First-principles data

1. N_O with an additional H near the a-SiO₂/a-InGaZnO₄ interface, model 2, a-InGaZnO₄ side of interface 1, d = 1.5 Å: HISS (remark: one site in one model; the passivant doesn't stay bonded at the defect; a nearby site is lower; a lower state of another sort isn't counted; includes a wider rearrangement of the stack; an unsure charge correction; its depth differs with its charge; not checked against measurements) passivation reaction energy (negative if exothermic) exchanging atoms with H2 molecules (Fermi level at mid-gap of amorphous InGaZnO4) -2.60 eV